Computed values

- Ni₂Ti₃N₃ in I4/mmm: PBEsol net spin moment 0.00 μ_B/atom
- SmPd3Al9 in R32: r²SCAN density 5.15 g cm⁻³, E_hull (compound itself excluded from the hull) -12 meV atom⁻¹, N(E_F) 0.16 per eV per atom
- Ba₆Ni₃Sc₂IrO₁₈ in R-3m: r2SCAN+U bulk elastic modulus 135 GPa
- Sr₆BiFe(BO₃)₆ in R-3: r2SCAN+U E_form -2.88 eV per atom
- ZnBeWMoN4 in R3m: HSE06 calculated energy band gap 1.01 eV
- Cu₂SiSeO₆ in Immm: r2SCAN+rVV10 density 5.15 g cm⁻³, E_hull (compound itself excluded from the hull) 260 meV atom⁻¹, atomisation energy per atom 4.52 eV per atom, N(E_F) 0.09 per eV per atom
- HfCuAg₂ in Pmmn: r²SCAN net spin moment 0.00 μ_B/atom
- SiTe₂Se₂ in P2₁: r2SCAN+rVV10 volume 31.7 Å^3/atom
- NiScRhO₅ in Pbam: r2SCAN+U net spin moment 0.00 μ_B/atom
- CaMo₃P in R-3m: r²SCAN E_form -0.43 eV per atom
- Ba3RuP3 in Cmce: r²SCAN calculated energy band gap 0.00 eV
- NaSbBrF₃ in R32: r²SCAN volume 21.1 Å^3/atom